formula & symmetry & case & theory & remark & E$_{vac}$ − E$_{CBM}$ [eV] \\
\hline
Al$_4$GaAsSb$_4$(100) surface & Imm2 & 8.6 Å thick film & DFT-HSE06 & - & 3.9 \\
CaPbO3 & Pnma & (100) surface, 11.8 Å film & DFT-r2SCAN & - & 5.5 \\
HfZrS2Se2 & C2/m & sheet, 1 layer & rVV10 & - & 5.2 \\
Rb5ClI4 & Immm & (100) surface, 10.0 Å film & DFT-r2SCAN & - & 1.4 \\
GaS$_2$ & P$\bar{1}$ & two-dimensional (2D) nanosheet, 1-layer & rSCAN & - & 3.8 \\
K2PdF4 & C2/m & (110) surface, 10.0 Å film & DFT (LDA) & - & 2.8 \\
ScOCl & - & I-for-Cl substitution in a sheet, 1 out of 8 & DFT-r2SCAN & doubtful & 3.8 \\
KBiSe2 & R3m & (11-20) surface, 8.4 Å film & BLYP & - & 2.4 \\